Simulation summary

DFT-PBEsol gives Ni$_{5}$CoPtFe (P4/mmm) a bulk modulus B of 230 GPa.
SevenNet-l3i5 (machine-learned potential) gives In$_{2}$Sc$_{2}$Y$_{3}$N$_{7}$ (I4/mmm) (remark: doubtful: the cell is unstable against strain in DFT) a bulk modulus B of 160 GPa.
HISS gives CdZn$_{3}$Be$_{2}$Te$_{6}$ (P1) a bulk modulus B of 53 GPa.
PET-MAD-S 1.6 (machine-learned potential) gives BeNaAs (P-6m2) a bulk modulus B of 45 GPa.
PET-OMAD-S (machine-learned potential) gives GeSi$_{5}$ (Imm2) a bulk modulus B of 84 GPa.
DFT-PBEsol gives PbSnBa$_{2}$O$_{6}$ (R3) a bulk modulus B of 94 GPa.
SevenNet-0 (machine-learned potential) gives HgNa$_{2}$SiS$_{3}$Se (Cm) a bulk modulus B of 25 GPa.
DFT-PBEsol predicts that In2GeTe (I-42d) has a bulk modulus B of 42 GPa.
DFT-PBEsol predicts that AlCa$_{2}$Si$_{3}$ (Imm2) has a bulk modulus B of 63 GPa.
DFT-PBEsol predicts that Au$_{2}$InSb (Pmmm) has a bulk modulus B of 87 GPa.
DFT-PBEsol predicts that Ba$_{4}$As$_{5}$P$_{7}$ (P1) has a bulk modulus B of 39 GPa.
PET-OMAD-S (machine-learned potential) gives YMg$_{3}$ (Pm-3m) a bulk modulus B of 37 GPa.
AM05 gives Mg$_{3}$CaH$_{4}$N$_{4}$ (P2) a bulk modulus B of 71 GPa.
hybrid DFT (HSE06) predicts that RhNiScSi$_{2}$ (I-4m2) has a bulk modulus B of 170 GPa.
SevenNet-l3i5 (machine-learned potential) predicts that AlGa$_{2}$In (Pmmm) (remark: doubtful: it relaxed to a cell whose proportions differ from the given one's by over 8%) has a bulk modulus B of 49 GPa.
DFT-PBEsol gives SrPbHf2S2O4 (Cm) a bulk modulus B of 74 GPa.
PET-OMat-S (machine-learned potential) gives Cu$_{9}$PdLi$_{2}$ (P-3m1) a bulk modulus B of 114 GPa.
SevenNet-l3i5+D3(BJ) (machine-learned potential) gives MgV2O2F8 (C2/m) a bulk modulus B of 24 GPa.
DFT-PBEsol predicts that CdMgO$_{2}$ (R3m) has a bulk modulus B of 108 GPa.
PET-MAD-S 1.6 (machine-learned potential) predicts that AgTiZr$_{2}$ (P4/mmm) (remark: doubtful: it relaxed to a cell whose proportions differ from the given one's by over 8%) has a bulk modulus B of 96 GPa.
DFT-PBEsol predicts that vacancy-ordered double perovskite SnRb$_{2}$Cl$_{6}$ has a bulk modulus B of 13 GPa.
DFT-PBEsol gives ZnCu$_{2}$SiSe$_{4}$ (I-42m) a bulk modulus B of 74 GPa.
DFT-PBEsol predicts that WMoZr$_{2}$Ge$_{4}$Si$_{4}$ (C222) has a bulk modulus B of 151 GPa.
MACE-MPA-0 (machine-learned potential) predicts that SnCa$_{4}$Te$_{5}$ (I4/mmm) has a bulk modulus B of 36 GPa.